Simulation summary

At the PBEsol level, a neutral Al vacancy (site 2 of 2) in In3AlNP3 [R3m] (48-atom cell, from the pure elements) shows a ΔE_f of 2.91 eV.

At the HSE06 level, Cs4Cl3Br [I4/mmm] shows a calculated largest spacing between adjacent energy levels near the Fermi level of 5.875 eV and a calculated energy separation between the highest filled and lowest empty states of 5.875 eV.

According to r2SCAN, neutral O in an interstitial position in Y3Ni2AuIn3 [P31m] (27 atoms/cell) has an electronic density of states near the Fermi level (within about 0.4 eV) of 0.550 states/eV per atom.

At the HISS level, the (10-10) surface of Zr2Ni4ZnAl [P-3m1] (t_film = 10.5 Å) shows a calculated band gap E_g of 0.00 eV.

According to r2SCAN, Mg2Zn4S5Se [P1] has a m_e* of 0.22 m₀.

At the BEEF-vdW level, a neutral vacancy on the Ni sublattice (site 1 of 2) in FePdNi6 [P-6m2] (24 atoms/cell) shows an electronic density of states near the Fermi level (within about 0.4 eV) of 1.192 states/eV per atom, a spin polarisation near the Fermi level of -64.59 % and a maximum site-projected spin moment of 2.923 μB.

At the HSE06 level, the (110) surface of Pb3Sn2SeTe4 [I4/mmm] (t_film = 6.3 Å) shows a calculated band gap E_g of 1.00 eV.

At the LDA level, the (110) surface of Mg2YAu [Cmcm] (12.1 Å film) shows a calculated band gap E_g of 0.00 eV.